Calculated properties

Ti_Ru substitution at the CSL Σ7 (321)[-111] symmetric tilt boundary in RuAl (CsCl structure), solute on the Ru site 2.9 Å away from the interface plane, boundary area of 1.00 nm² per solute atom by r2SCAN meta-GGA (remark: not checked against measurements) -> impurity segregation energy with respect to a substitutional lattice site in bulk RuAl (negative if bound) -0.36 eV
Ti substituting for Al at the coincidence interface of RuAl(110) with Ta-terminated WC-type TaN(0001), one solute atom per 1.51 nm², matched at 6:10 surface cells, rotated by 24.7°, TaN strained by 1.6% and -0.5% by r2SCAN meta-GGA (remark: not checked against measurements; an idealized interface, with no sites tried inside the TaN) -> segregation energy at the most stable site, relative to a substitutional site in bulk RuAl (negative = favorable segregation) 0.03 eV
substitutional Mn on Al sites at the RuAl(110)/TiN(111) interface (N-terminated TiN), solute on the most compressed Al site, one per 1.64 nm², 13:21 cell match, 11.3° rotation, TiN strain 1.7% and -1.2% by r2SCAN meta-GGA (remark: not checked against measurements; an idealized interface, with no sites tried inside the TiN) -> impurity segregation energy with respect to a substitutional lattice site in bulk RuAl (negative if bound) -0.06 eV
substitutional S on Al sites at the RuAl(110)/O-terminated α-quartz SiO2(0001) coincidence interface, solute replacing the most open Al atom, one per 1.26 nm², 10:6 surface-cell coincidence, 0° rotation, strain on SiO2 1.1% and -1% by r2SCAN meta-GGA (remark: not checked against measurements; an idealized interface, with no sites tried inside the SiO2; the partner has distorted; may not be fully relaxed; the host has moments that may be an artifact; the interface was relaxed in a higher electronic state) -> impurity segregation energy with respect to a substitutional lattice site in bulk RuAl (negative if bound) -0.67 eV